DFT results

With r²SCAN with HSE06 band edges, we obtain for a Mo-on-Nb antisite in Nb2MoO8 in #1 (site 1a at 0 0 0) (remark: further charges may be stable; Its formation energy is below zero at every Fermi level, so either the crystal takes up this defect in bulk, or a competing phase that would limit it isn't listed) a number of unpaired spins in charge state +1 of 0.00 and a number of unpaired spins in charge state 0 of 1. Calculations on a (001) slab of Ba2GeSb4S10 in #135 (top layer 2 S, then Sb4S2, from the bulk band edges) with HSE06 yield an electron affinity of 4.16 eV. Calculations on a dilute Si solute in post-perovskite CaIrO3 with r2SCAN (remark: it replaces Ir) yield a dissolution energy at saturation of 1.86 eV and a solute misfit volume of -8.1 Å³ per solute atom. With HSE06, we obtain for a (010) slab of ordered Mg0.75Zn0.25O in #8 (top layer Mg3ZnO4, then Mg3ZnO4, from the bulk band edges) an electron affinity of 2.33 eV. With r2SCAN, we obtain for a (131) slab of TiSi2-type TiGe2 (top layer TiGe2, then TiGe2) a direction-averaged surface stress (tensile positive) of 0.8 N/m. With r2SCAN, we obtain for a (100) slab of YMgCu4 in #216 (top layer a half-occupied layer of Mg, then 2 Cu) a WF of 3.84 eV. Calculations on Te2Se in #186 with r²SCAN+rVV10 with HSE06 band edges yield a p-type pinning energy E_pin(p) − E_VBM of 0.39 eV. Calculations on a (010) slab of CsNa2BO3 in #59 (top layer Na, then CsBO3, from the bulk band edges) with HSE06 yield an ionization potential of 3.08 eV. With r²SCAN+rVV10 with HSE06 band edges, we obtain for a native S interstitial in Mg2Al2S5 in #164 (in the growth that favours it most) (remark: further charges may be stable) a formation energy (E_F = E_g/2) of 1.91 eV. With HSE06, we obtain for a P interstitial in Al7BN8 in #8 an E_ZPL (hole capture, initial charge 0) of 3.04 eV, a lattice relaxation energy for hole capture by the 0 charge state of 1.52 eV, a mean phonon energy E_ph for capture of a hole by the 0 charge state of 59 meV, a Huang–Rhys factor S (lower bound, hole capture, q = 0) of 25.6, a classical barrier for nonradiative hole capture in charge state 0 of 0.38 eV and a peak emission energy E_em for hole capture at charge 0 (if radiative) of 1.52 eV. With r²SCAN+rVV10, we obtain for a (010) slab of Sr6Se5S in #12 (top layer Sr2Se2, then Sr2SeS) an occupied surface-state level above the bulk VBM of 0.63 eV and a direction-averaged surface stress (tensile positive) of 0.6 N/m. Calculations on Se on Br's site in Cs3Bi2Br9 in P-3m1 (site 3e at 0.5 0 0) with r²SCAN+rVV10 with HSE06 band edges yield a zero-phonon line for electron capture in charge state 0 of 2.18 eV, a reorganization energy for electron capture by the q = 0 defect of 0.82 eV, an average vibrational quantum for electron capture by a centre of charge 0 of 14 meV, a Huang–Rhys factor (lower bound) for electron capture in the 0 charge state of 57.5, a classical activation energy for non-radiative electron capture by a centre of charge 0 of 0.57 eV and a free-to-bound emission peak (radiative electron capture, initial q = 0) of 1.36 eV. With HSE06, we obtain for a H interstitial in VOF3 in #14 an E(+1/0) - E_VBM of 3.39 eV and an E_CBM - E(+1/0) of 2.00 eV. Calculations on MgAl2Te4 in #166 with r²SCAN+rVV10 yield a monolayer electron affinity of 3.35 eV, a monolayer thickness t (top to bottom atomic plane) of 10.49 angstrom, a layer strain upon isolation from the bulk of 0.0 %, an interlayer spacing in the crystal of 14.06 angstrom and a d_min (interlayer, atom to atom) of 4.32 angstrom. Calculations on Nb incorporated on the Hf sublattice in Tl2HfSe3 in #11 with r²SCAN+rVV10 with HSE06 band edges yield an E_ZPL (hole capture, initial charge -1) of 0.64 eV, a lattice relaxation energy for hole capture by the -1 charge state of 0.32 eV, a mean phonon energy E_ph for capture of a hole by the -1 charge state of 20 meV, a Huang–Rhys factor S (lower bound, hole capture, q = -1) of 16.1, a classical barrier for nonradiative hole capture in charge state -1 of 0.08 eV and a peak emission energy E_em for hole capture at charge -1 (if radiative) of 0.32 eV. With r²SCAN with HSE06 band edges, we obtain for an O vacancy in LiCuCO3 in #14 (site 4e at 0.44 0.74 0.62, in the growth that favours it most) (remark: further charges may be stable) a formation energy at the VBM for charge state +1 of 2.34 eV and a formation energy at the VBM for charge state 0 of 2.29 eV. With r²SCAN with HSE06 band edges, we obtain for N incorporated on the S sublattice in CuZn2GaS4 in #121 (remark: further charges may be stable) a number of unpaired spins in charge state 0 of 1 and a number of unpaired spins in charge state -1 of 0.00. Calculations on Sn on In's site in CuZn2InSe4 in I-42m with r²SCAN with HSE06 band edges yield a number of unpaired spins in charge state +1 of 0.00 and a number of unpaired spins in charge state 0 of 1. With r²SCAN+rVV10 with HSE06 band edges, we obtain for a Ta vacancy in TaOI2 in #12 (remark: further charges may be stable) a number of unpaired spins in charge state -1 of 0.00, a number of unpaired spins in charge state -2 of 1 and a number of unpaired spins in charge state -3 of 0.00. Calculations on a (010) slab of SrGa2O4 in #40 (top layer Sr2O2, then Ga2O2, from the bulk band edges) with HSE06 yield an electron affinity of 1.93 eV. Calculations on interstitial Se in MgCdSe2 in P-4m2 with r²SCAN+rVV10 with HSE06 band edges yield a zero-phonon line for electron capture in charge state +1 of 2.06 eV, a reorganization energy for electron capture by the q = +1 defect of 0.32 eV, an average vibrational quantum for electron capture by a centre of charge +1 of 26 meV, a Huang–Rhys factor (lower bound) for electron capture in the +1 charge state of 12.4, a classical activation energy for non-radiative electron capture by a centre of charge +1 of 2.37 eV and a free-to-bound emission peak (radiative electron capture, initial q = +1) of 1.74 eV. Calculations on a (001) slab of MoTe2 in #64 (top layer Te, then Mo, pattern: 2 of 2 that end so) with r²SCAN+rVV10 yield a cleavage energy of 21.1 meV/Å^2 and a direction-averaged surface stress (tensile positive) of 0.1 N/m. Calculations on Sb incorporated on the Ge sublattice in GeSi2O6 in #15 with r²SCAN with HSE06 band edges yield a luminescence band width at 300 K for capture of a hole by the defect with charge 0 of 0.84 eV. With r²SCAN with HSE06 band edges, we obtain for Si incorporated on the B sublattice in Li6Ho(BO3)3 in #14 (site 4e at 0.06 0.62 0.69) an E_ZPL (hole capture, initial charge -1) of 4.39 eV, a lattice relaxation energy for hole capture by the -1 charge state of 1.74 eV, a mean phonon energy E_ph for capture of a hole by the -1 charge state of 73 meV, a Huang–Rhys factor S (lower bound, hole capture, q = -1) of 23.7, a classical barrier for nonradiative hole capture in charge state -1 of 1.01 eV and a peak emission energy E_em for hole capture at charge -1 (if radiative) of 2.65 eV. With HSE06, we obtain for the (01-1) surface of Mn(PO4)F in P-1 (ending in half a plane of O over P, half a plane of O and 2 O, from the bulk band edges) an ionization potential of 9.01 eV. Calculations on a (0001) slab of BaIr2O6 in #162 (top layer a half-occupied layer of Ba, then 3 O) with r2SCAN yield a local magnetic moment of the topmost Ir atoms of 0.32 Bohr magnetons. With r2SCAN, we obtain for the (0001) surface of shandite-type Ni3Sn2S2 in R-3m (ending in half a plane of Sn over S) a direction-averaged surface stress (tensile positive) of 1.3 N/m. Calculations on the H–N complex (H_i–N_O) in rutile GeO2 with r2SCAN yield an E_b (N_O^{0} + H_i^{+1} ⇌ (N_O–H_i)^{+1}, energy released on pairing) of 0.09 eV and an E_b (N_O^{-1} + H_i^{+1} ⇌ (N_O–H_i)^{0}, energy released on pairing) of 1.96 eV. With r2SCAN, we obtain for the (100) surface of Co3GaAl2 in P4/mmm (ending in half a plane of GaAl2 over 3 Co) a WF of 4.12 eV. Calculations on As vacancy in CdAl4As4Se in R3m (site 3a at 0 0 0.05) with DD-RSH-CAM (remark: further charges may be stable) yield an E(+3/+1) - E_VBM of 0.61 eV, an E_CBM - E(+3/+1) of 1.81 eV, an E(+1/0) - E_VBM of 1.47 eV, an E_CBM - E(+1/0) of 0.95 eV, an E(0/-1) - E_VBM of 1.82 eV and an E_CBM - E(0/-1) of 0.60 eV. Calculations on a (101) slab of TaPd in #129 (top layer Ta, then Pd) with r2SCAN yield a surface energy of 2.65 J/m^2. Calculations on a (10-10) slab of BiScTeO6 in #163 (top layer Sc (out of ScTe), then 2 O, 2 O, Te (out of ScTe) and 2 O) with r2SCAN yield a surface energy of 1.08 J/m^2.